Calculated properties

When SiH4 adsorbed on bare TiC(100) (coverage 0.82 per nm², intact) is calculated with rev-vdW-DF2 (remark: at best metastable, as a reacted form is lower in r2SCAN+rVV10), the shortest bond from adsorbate Si to surface C is 1.86 Å.